Crystal	System	Theory	Shortest Ni-Ru distance [Å]	Shortest Ni-Ni distance [Å]	Bader charge of the Ni solute [e]	Expansion normal to the boundary, relative to the clean one [Å]
Ni-doped (10-11)[1-210] symmetric tilt grain boundary in hcp Ru	on Ru sites, solute coverage 7.6 atoms/nm²	r2SCAN meta-GGA	2.45	2.70	0.00	-0.22